Crystal; Symmetry; Theory; Result
CoSc₂Si₃; No. 8; r2SCAN; "elastic constant (C44) 86.2 GPa; elastic constant (C55) 54.0 GPa; elastic constant (C66) 79.8 GPa; elastic constant (C15) -10.0 GPa; elastic constant (C25) 7.5 GPa; elastic constant (C35) 0.8 GPa"
CuCo3S8; R-3; r2SCAN; elastic constant (C15) 4.0 GPa
CrO₁₂P₄; No. 15; r²SCAN+U; "elastic constant (C11) 120 GPa; elastic constant (C12) 19.9 GPa; elastic constant (C13) -19.2 GPa; elastic constant (C22) 85.0 GPa; elastic constant (C23) -19.8 GPa; elastic constant (C33) 52.5 GPa"
Au₂Mg₃Y₃Zn; No. 189; r2SCAN; "elastic constant (C11) 100 GPa; elastic constant (C12) 48.5 GPa; elastic constant (C13) 62.6 GPa; elastic constant (C33) 88.6 GPa; elastic constant (C44) 48.7 GPa"
CrF₆NaSr; No. 14; r²SCAN+U; elastic constant (C46) -4.1 GPa
Cu₂HgS₂Se₂Sn; No. 42; r2SCAN; "elastic constant (C11) 99.2 GPa; elastic constant (C12) 34.5 GPa; elastic constant (C13) 56.1 GPa; elastic constant (C22) 110 GPa; elastic constant (C23) 54.5 GPa; elastic constant (C33) 83.8 GPa"
Mg2Co2Ga; P4/mbm; r2SCAN; "elastic constant (C11) 164 GPa; elastic constant (C12) 112 GPa; elastic constant (C13) 37.3 GPa; elastic constant (C33) 157 GPa; elastic constant (C44) 50.2 GPa; elastic constant (C66) 53.6 GPa"
C₁₁H₇ClN₄O; No. 2; r²SCAN+rVV10; "elastic constant (C44) 5.8 GPa; elastic constant (C55) 8.1 GPa; elastic constant (C66) 10.0 GPa; elastic constant (C14) -1.7 GPa; elastic constant (C15) -2.5 GPa; elastic constant (C16) 6.2 GPa"
melilite-type Ba₂Ge₂MgO₇; -; r2SCAN; "elastic constant (C11) 130 GPa; elastic constant (C12) 59.8 GPa; elastic constant (C13) 56.1 GPa; elastic constant (C33) 124 GPa; elastic constant (C44) 35.4 GPa; elastic constant (C66) 43.2 GPa"
P₂Pd₇Te₂Zn; No. 139; r2SCAN; "elastic constant (C11) 173 GPa; elastic constant (C12) 107 GPa; elastic constant (C13) 85.7 GPa; elastic constant (C33) 186 GPa; elastic constant (C44) 29.2 GPa; elastic constant (C66) 76.6 GPa"
ErTaO4; P2/c; r2SCAN; "elastic constant (C11) 341 GPa; elastic constant (C12) 94.3 GPa; elastic constant (C13) 131 GPa; elastic constant (C22) 197 GPa; elastic constant (C23) 98.6 GPa; elastic constant (C33) 345 GPa"
AlPtZr; No. 190; r2SCAN; "elastic constant (C11) 249 GPa; elastic constant (C12) 95.8 GPa; elastic constant (C13) 157 GPa; elastic constant (C33) 178 GPa; elastic constant (C44) 94.3 GPa"
Cl₄Cs; No. 14; r²SCAN+rVV10; "elastic constant (C11) 18.8 GPa; elastic constant (C12) 10.5 GPa; elastic constant (C13) 9.0 GPa; elastic constant (C22) 23.5 GPa; elastic constant (C23) 6.9 GPa; elastic constant (C33) 17.8 GPa"
La6Bi2Sb3Se; C2/m; r²SCAN+rVV10; "elastic constant (C44) 61.0 GPa; elastic constant (C55) 27.5 GPa; elastic constant (C66) 23.4 GPa; elastic constant (C15) 17.3 GPa; elastic constant (C25) -9.2 GPa; elastic constant (C35) -7.9 GPa"
Nb5MnRu10B4; P4/m; r2SCAN; "elastic constant (C11) 459 GPa; elastic constant (C12) 197 GPa; elastic constant (C13) 172 GPa; elastic constant (C33) 476 GPa; elastic constant (C44) 156 GPa; elastic constant (C66) 153 GPa"
Mo₂V; No. 63; r2SCAN; "elastic constant (C11) 447 GPa; elastic constant (C12) 147 GPa; elastic constant (C13) 152 GPa; elastic constant (C22) 366 GPa; elastic constant (C23) 223 GPa; elastic constant (C33) 381 GPa"
KBaFeO3; Cmce; r²SCAN+U; "elastic constant (C44) 23.4 GPa; elastic constant (C55) 17.3 GPa; elastic constant (C66) 16.5 GPa"
MgO₄V₂; No. 8; r²SCAN+U; "elastic constant (C11) 269 GPa; elastic constant (C12) 134 GPa; elastic constant (C13) 126 GPa; elastic constant (C22) 291 GPa; elastic constant (C23) 115 GPa; elastic constant (C33) 316 GPa"
Zr2NbGe6; C222; r2SCAN; "elastic constant (C11) 260 GPa; elastic constant (C12) 53.3 GPa; elastic constant (C13) 55.2 GPa; elastic constant (C22) 255 GPa; elastic constant (C23) 57.8 GPa; elastic constant (C33) 341 GPa"
O₈SnSrV₂; No. 164; r2SCAN; "elastic constant (C11) 148 GPa; elastic constant (C12) 75.6 GPa; elastic constant (C13) 44.0 GPa; elastic constant (C33) 109 GPa; elastic constant (C44) 21.7 GPa; elastic constant (C14) 12.5 GPa"
C₂Sc₃Te₂Y; No. 156; r2SCAN; "elastic constant (C11) 174 GPa; elastic constant (C12) 60.4 GPa; elastic constant (C13) 63.4 GPa; elastic constant (C33) 198 GPa; elastic constant (C44) 73.2 GPa; elastic constant (C14) -4.2 GPa"
Ga₇Mg₂Zn₂; No. 12; r2SCAN; "elastic constant (C11) 120 GPa; elastic constant (C12) 34.5 GPa; elastic constant (C13) 39.7 GPa; elastic constant (C22) 116 GPa; elastic constant (C23) 32.8 GPa; elastic constant (C33) 75.1 GPa"
B₄CeCo₄; No. 137; r2SCAN; "elastic constant (C11) 428 GPa; elastic constant (C12) 142 GPa; elastic constant (C13) 121 GPa; elastic constant (C33) 453 GPa; elastic constant (C44) 63.5 GPa; elastic constant (C66) 141 GPa"
CdMg₃Se₄; No. 215; r²SCAN+rVV10; "elastic constant (C11) 63.5 GPa; elastic constant (C12) 45.3 GPa; elastic constant (C44) 24.3 GPa"